| Formula | Symmetry | System | Functional | Remark | Result |
|---|---|---|---|---|---|
| Mo6S7Br | P1, #1 | middle pair | hybrid DFT (HSE06) | doubtful: it includes the strain energy of another functional's geometry | pair association energy (negative favors association) 0.424 eV |
| SnPbS2 | Pmmn, #59 | (100) facet, 8.2 Å film | vdW-DF-cx | doubtful: it includes the strain energy of another functional's geometry | surface energy σ 0.40 J m⁻² |
| TaZn3 | P63/mmc | (0001) surface, 11.1 Å film | DFT (LDA) | - | electronic density of states near the Fermi level (within about 0.2 eV) 0.642 states/eV per atom |
| YI3 | - | neutral I vacancy (2-fold site) in a sheet, 32-atom cell | HISS | doubtful | valence band maximum below the vacuum level 4.62 eV |
| Zn2AuMg | I-4m2, #119 | - | hybrid DFT (HSE06) | - | computed energy gap 0.00 eV |
| Ru3HfSc2 | P-3m1, #164 | neutral Ru vacancy (next to 4 Hf and 4 Sc), 36-atom cell | DFT (r2SCAN) | - | avg. 1NN radial relaxation around the defect (+ outward, − inward) -0.003 angstrom; largest displacement of a host atom 0.048 angstrom |
| Mn5FeCo4 | P4/mmm | - | PBEsol+SOC | - | electronic density of states near the Fermi level (within about 0.2 eV) 0.942 states/eV per atom; max. atomic spin moment ms 2.787 μ_B; largest orbital moment magnitude on any atom 0.045 μ_B |
| In2Rh4VNb3 | Amm2, #38 | - | HISS | - | average volume per atom 16.1 Å³ per atom |
| α-MoMnO4 | - | Ga on the Mn site (site 2 of 2), 1 in 4 | DFT (r2SCAN) | not the ground state | cell spin magnetic moment 16 μ_B; max. atomic spin moment ms 4.234 μ_B |
| Sc5Si2Te | Fmmm, #69 | Se on the Te site, 1 in 4 | PET-OMAD-S (machine-learned potential) | - | energy of substitution -0.36 eV |
| HgAg2GeS3Te | Cm, #8 | (010) facet, 4.0 Å film | DFT (r2SCAN) | - | surface energy σ 0.37 J m⁻² |
| CsMnO6At | P312 | neutral Li interstitial, 27-atom cell, from the pure elements | hybrid DFT (HSE06) | doubtful: it includes the strain energy of another functional's geometry | E_form -1.44 eV |